Q: What does r²SCAN+rVV10 give for the (010) surface of Mg2TeSe [Cm] (ending in Mg2TeSe over Mg2TeSe)?
A: The tensile surface stress averaged over directions is 0.1 N/m.